crystal & space group & system & functional & remark & result \\
\hline
BeTl$_2$GeTe$_4$ & I$\bar{4}$2m & indium dopant on a beryllium site, 1 out of 4 & mBEEF & - & computed largest energy gap near the Fermi level 0.548 eV; computed energy gap between occupied and unoccupied states 0.000 eV \\
La$_2$AgCu & - & slab model of the (110) surface, approximately 8 Å thick & DFT-HSE06 & - & vacuum work function 2.94 eV \\
LaPdGa(10$\bar{1}$0) & P$\bar{6}$2m & 18.6 Å thick film & DFT-HSE06 & doubtful: it includes the strain energy of another functional's geometry & E$_{surf}$ 1.09 J/m² \\
RuPtGa2 & P4/mmm & neutral Pt vacancy, 32-atom cell, from the pure elements & PET-OMat-S (machine-learned potential) & - & defect formation energy 1.09 eV \\
Cs2AsP2 & C2/m & - & DFT-r2SCAN & doubtful: the cell and its end members may not have kept one structure & enthalpy of mixing ΔH$_{mix}$ from the Fmmm end members Cs$_2$As$_3$ and Cs$_2$P$_3$ 19.54 meV atom⁻¹ \\
Rh$_3$In$_4$ & R$\bar{3}$m & - & BEEF-vdW & - & DOS near E$_F$ (about ±0.4 eV) 0.480 states/eV per atom \\
NiCu2Si & I-4m2 & (100) surface, 7.2 Å film & DFT-r2SCAN & - & E$_{surf}$ 1.71 J/m² \\
Nb$_2$AgF$_{12}$ & P$\bar{1}$ & two-dimensional crystal, 1L & DFT-r2SCAN & doubtful: it includes the strain energy of another functional's geometry & ΔH$_f$ -2.91 eV atom⁻¹ \\
Li$_4$ZnN$_2$ & R$\bar{3}$m & - & DFT-PBEsol & - & computed largest energy gap near the Fermi level 1.074 eV; computed energy gap between occupied and unoccupied states 1.074 eV \\
RbCrVCl$_6$ & - & slab model of the (11$\bar{2}$0) surface, approximately 9 Å thick & DFT-r2SCAN & - & IP 5.36 eV \\
Pt$_4$Ni$_3$Ga & I4/mmm & - & DFT-HSE06 & - & magnetic moment per atom 0.56 μB per atom \\
Ba$_2$MgAu$_4$Si$_3$ & P$\bar{4}$m2 & - & SOGGA & - & DOS near E$_F$ (about ±0.4 eV) 0.431 states/eV per atom \\
CaHfO$_3$ & Cmcm & sodium dopant on a calcium site (4-fold site), 1 out of 8 & MS-PBEl & doubtful: it includes the strain energy of another functional's geometry & substitution energy E$_{sub}$ 4.65 eV \\
BaSnF6 & Fm-3m & (001) surface, 13.6 Å film & DFT (LDA) & - & computed minimum direct band gap 5.116 eV \\
Sr$_4$Sn$_2$Bi$_5$(100) & P2/m & 16.0 Å thick film & DFT-PBEsol & - & vacuum work function 4.06 eV \\
HfTi$_2$Te$_3$ & P$\bar{6}$2c & - & r2SCAN+rVV10+SOC & - & ΔH$_f$ -0.75 eV atom⁻¹ \\
Y3PTe2 & P-3m1 & - & DFT-r2SCAN & - & ΔH$_f$ -1.72 eV atom⁻¹ \\
TiSi6C7 & Imm2 & Ge substituting for C (site 4 of 4), 14.3% Ge & EV93 & - & computed energy gap between occupied and unoccupied states 0.192 eV \\
ordered PtS$_{0.5}$Se$_{1.5}$ & - & two-dimensional crystal & DFT-r2SCAN & - & lattice parameter a 6.337 angstrom; length of lattice vector b 7.314 angstrom; thickness t measured between outermost atomic centres 2.709 angstrom \\
Na$_2$Pb$_2$S$_3$ & P$\bar{1}$ & - & DFT-HSE06 & - & computed largest energy gap near the Fermi level 1.908 eV; computed energy gap between occupied and unoccupied states 1.908 eV \\
NaBiHf$_2$O$_6$ & C2/m & neutral oxygen vacancy (2-fold site), supercell of 30 atoms & DD-r2SCANH & - & computed largest energy gap near the Fermi level 3.135 eV; computed energy gap between occupied and unoccupied states 3.135 eV \\
Sc$_2$Ni$_3$Sn$_2$ & R3m & neutral nickel vacancy (11-fold site), 28-atom supercell, referenced to the pure elements & DFT-PBEsol & - & defect formation energy 0.79 eV \\
MnTiVSe$_4$ & P1 & hafnium dopant on a titanium site, 1 out of 4 & DFT-r2SCAN & - & net spin magnetisation per cell 0.001 Bohr magnetons; highest spin magnetic moment among all atomic sites 4.360 Bohr magnetons \\
AgCd$_2$AlTe$_4$ & I$\bar{4}$2m & - & mTASK & - & harmonic average of the effective mass of holes over crystal directions 0.469 m_0 \\
Sc$_5$NiAg$_4$ & P4/mmm & - & DFT-PBEsol & - & minimum optical phonon frequency ω$_{min}$ at the Γ point (imaginary modes negative) 48.01 1/cm \\
AgAu$_3$O$_4$ & P$\bar{1}$ & - & DFT-PBEsol & doubtful: it relaxed to a cell whose proportions differ from the given one's by over 8% & DOS near E$_F$ (about ±0.4 eV) 0.268 states/eV per atom; enthalpy of mixing ΔH$_{mix}$ from the C2/c end members AuO and AgO -18.60 meV atom⁻¹ \\
TaMoS2Se2 & Pmc21 & sheet, 1 layer & optB88-vdW & doubtful: it includes the strain energy of another functional's geometry & ΔH$_f$ -0.87 eV atom⁻¹ \\
Mg$_2$NiAl$_3$ & P6$_3$/mmc & neutral aluminum vacancy, 36-atom supercell, referenced to the pure elements & DFT-PBEsol & - & defect formation energy 0.99 eV \\
B11 TiAu & - & indium dopant on a titanium site, 1 out of 16 & r2SCAN+rVV10 & - & DOS near E$_F$ (about ±0.4 eV) 0.577 states/eV per atom \\
CaY2Te3 & - & (010) film, about 9 Å thick, with Sr for the outermost Ca & DFT-r2SCAN & - & computed band-gap energy 0.00 eV \\
ordered InP$_{0.5}$Sb$_{0.5}$ & Pm & aluminum dopant on an indium site (site 4 of 6), 1 out of 12 & DFT-HSE06 & - & substitution energy E$_{sub}$ -0.43 eV \\
Ca$_6$HfS$_8$ & Fm$\bar{3}$m & - & DFT-HSE06 & - & volume 24.1 Å^3/atom \\